First-principles data

With r²SCAN+rVV10, we obtain for a free-standing (101) film of 8 cation layers cut from polar orthorhombic (Pca21) ZrO2 (polar axis c, with 1 × (F⁻ added on the positive face and H⁺ added on the negative face) per 37 Å² cell) (remark: not checked against measurements) an average bond length in cation layer 1 from the positive polar surface of 2.074 Å, an average bond length in cation layer 2 from the positive polar surface of 2.169 Å, an average bond length in cation layer 3 from the positive polar surface of 2.160 Å, an average bond length in cation layer 4 from the positive polar surface of 2.151 Å, an average bond length in cation layer 5 from the positive polar surface of 2.150 Å and an average bond length in cation layer 6 from the positive polar surface of 2.148 Å.

With r²SCAN+rVV10, we obtain for a free-standing (111) film of 8 cation layers cut from monoclinic (P21/c) HfO2 (bare) (remark: not checked against measurements) an average bond length in cation layer 1 from the surface (averaged over both surfaces) of 2.100 Å, an average bond length in cation layer 2 from the surface (averaged over both surfaces) of 2.122 Å, an average bond length in cation layer 3 from the surface (averaged over both surfaces) of 2.124 Å and an average bond length in cation layer 4 from the surface (averaged over both surfaces) of 2.125 Å.